PET-OMAD-S (machine-learned potential) gives WO3 (space group P4/nmm, #129) a bulk modulus of 173 GPa. Experimentally, WO3 (P21/c) has a bulk modulus of 27 GPa. HSE06 gives the point defect Ge_Ga in MAX-phase V2GaC (1 of 8 replaced) a density of states within about 0.4 eV of the Fermi level of 0.398 states/eV per atom. PBEsol predicts that the neutral point defect V_Cu in Ca2MgCu2 (space group P-3m1, #164) (30-atom host supercell, chemical potentials taken from the elemental phases) (remark: doubtful) has a formation energy of 0.10 eV. rMS-RPBEl gives the point defect H_O (1-fold site) in Ag3AsO4 (space group R3c, #161) (1 of 16 replaced) (remark: doubtful: it includes the strain energy of another functional's geometry) a substitution energy of 2.20 eV. HSE06 gives the (11-20) surface of ZnAlPS (space group R3m) (17.2 Å film) a theoretical band gap of 2.68 eV. HSE06 gives the point defect Sb_Te (site 1 of 3) in Pb3SnSeTe3 (space group R3m, #160) (1 of 12 replaced) a theoretical gap between filled and empty levels of 0.000 eV. HSE06+D3 gives a 2D sheet of MoSTe (space group Pmmn, #59) (1-layer) a theoretical band gap of 1.73 eV. r2SCAN gives the point defect Al_Zn in La2Zn2In3 (space group P21/m, #11) (1 of 8 replaced) (remark: doubtful: the average over energy may be far from the value at the Fermi level itself, and can even change the other way) a density of states within about 0.4 eV of the Fermi level of 0.379 states/eV per atom. HSE12 gives a (0001) slab of AlP3 (space group R-3m, #166) (9.1 Å thick film) an electron affinity of 4.97 eV. SG4 predicts that the (100) surface of CdHg2Zn2Se5 (space group Imm2) (4.2 Å film) has an electron affinity of 3.75 eV. HSE06 gives a (11-20) slab of KAcSeTe (space group R3m, #160) (7.0 Å thick film) a theoretical band gap of 2.26 eV. r2SCAN+D3(BJ) predicts that a (11-20) slab of CaNbB4 (space group P6/mmm, #191) (9.3 Å thick film) has a density of states within about 0.2 eV of the Fermi level of 0.340 states/eV per atom. rev-vdW-DF2 gives the neutral point defect Mg_i in Mg3AuN (space group Pm-3m, #221) (40-atom host supercell, chemical potentials taken from the elemental phases) (remark: doubtful: it includes the strain energy of another functional's geometry) a formation energy of 2.89 eV. rVV10 predicts that the point defect Sn_Pt in Pt3In7 (space group Im-3m, #229) (1 of 12 replaced) (remark: doubtful: it includes the strain energy of another functional's geometry) has a substitution energy of 2.23 eV. r2SCAN+D3(BJ) gives a 2D sheet of SbP (space group R3m, #160) (3-layer) a mean distance to the nearest neighbour of 2.597 Å, a height between the outermost atoms of 8.486 Å and a mean spacing of the layers of 3.565 Å. r2SCAN-L gives ordered Hf0.25Zr0.75IrNi (space group Cm, #8) (remark: doubtful: it includes the strain energy of another functional's geometry) an energy of mixing from HfIrNi and ZrIrNi in the Cmcm structure of 0.566 meV/atom. r2SCAN predicts that the (110) surface of GdCu (space group Pm-3m) (14.6 Å film) has a theoretical band gap of 0.00 eV. PBEsol gives the neutral point defect v_Ga in VNi2Ga (space group P63/mmc, #194) (32-atom host supercell, chemical potentials taken from the elemental phases) a formation energy of 2.81 eV. r2SCAN+rVV10 gives Ba3Hf3AsP5 (space group Cm, #8) a density of states within about 0.4 eV of the Fermi level of 0.157 states/eV per atom and an energy of mixing from BaHfAs2 and BaHfP2 in the R-3m structure of 1.442 meV/atom. PET-MAD-S 1.6 (machine-learned potential) gives Ca4Ru4BC3 (space group I4mm, #107) a shear modulus (Hill average) of 38.56 GPa, a Young's modulus (Hill average) of 96.79 GPa, a highest zone-centre vibration of the computed cell of 619.9 cm⁻¹, an energy of mixing from CaRuB and CaRuC in the P4/nmm structure of -7.746 meV/atom, a Poisson's ratio (Hill average) of 0.255 and a longitudinal speed of sound in a polycrystal of 5.178 km/s. PBEsol predicts that the point defect Pb_Sb (site 1 of 3) in Au5Sb3 (space group Pmm2, #25) (1 of 12 replaced) (remark: doubtful) has a substitution energy of 0.07 eV. r2SCAN predicts that the neutral point defect Mg_Bi in Mg2Pd4AuBi (space group R-3m, #166) (32 atoms per supercell) has a density of states within about 0.4 eV of the Fermi level of 0.388 states/eV per atom. r2SCAN-L predicts that P substituting for Se in La3Se4 (space group I-43d) (6.25% P) has a density of states within about 0.4 eV of the Fermi level of 0.717 states/eV per atom. MS-PBEl predicts that ordered Ga0.8Al0.2As0.2Sb0.8 (space group Cm, #8) has a theoretical band gap of 0.00 eV. BLYP gives the (101) surface of Sc8InS4 (space group I4/m) (6.9 Å film) (remark: doubtful: it includes the strain energy of another functional's geometry) a surface energy of 0.97 J/m2. PBEsol gives a (0 1 0) slab of CoTiRhSe4 (space group Cm, #8) (3.5 Å thick film) a largest spin moment on one atom of 0.000 μB. HSE06 predicts that ordered Mg0.75Zn0.25O (space group Imm2, #44) has a theoretical band gap of 4.22 eV. RS-DDH gives the neutral point defect O_i in ordered Ba0.5Sr0.5Al2O4 (space group Imm2, #44) (28 atoms per supercell) a theoretical widest gap near the Fermi level of 7.724 eV and a theoretical gap between filled and empty levels of 7.724 eV. HSE06 predicts that a (1 1 0) slab of ordered Mg0.5Cd0.5Te (space group Pmc21, #26) (4.0 Å thick film) has a theoretical smallest direct gap of 3.082 eV. r2SCAN predicts that CdPb3S4 (space group Pm-3m, #221) has a density of states within about 0.4 eV of the Fermi level of 0.085 states/eV per atom. r2SCAN gives a (11-20) slab of CuAl3 (space group R-3m, #166) (7.0 Å thick film) a surface energy of 1.11 J/m2. PBEsol+SOC gives a (10-10) slab of FeAl6Si2 (space group P-62m, #189) (5.8 Å thick film) a work function of 4.22 eV.